Calculations on Ti on Hf's site in HfO2 (Pca21) (charge -1, spin 1/2, about C1 symmetry, nucleus: Hf with 7 O at 2.05 to 2.27 Å, 3.54 Å from the atom with the most spin) with DD-PBE0 on HSE06 geometries (remark: hardly checked against measurements for such a metal; the electron may be partly the host's own; the isotropic part lacks core polarization) yield a ¹⁷⁷Hf Fermi contact hyperfine interaction of 4.89 MHz and an axial part (A∥ − A_iso)/2 of the ¹⁷⁷Hf hyperfine tensor of 0.20 MHz.
With PBEsol on HSE06 geometries, we obtain for La on Hf's site next to Y on Hf's site in HfSiO4 (I41/amd) (charge 0, spin 1, about C1 symmetry, nucleus: Hf with 8 O at 2.03 to 2.29 Å, 2.09 Å from the atom with the most spin) (remark: the defect's images may have set the spin's place; the isotropic part lacks core polarization) a ¹⁷⁷Hf Fermi contact hyperfine interaction of -6.13 MHz and an axial part (A∥ − A_iso)/2 of the ¹⁷⁷Hf hyperfine tensor of -0.21 MHz.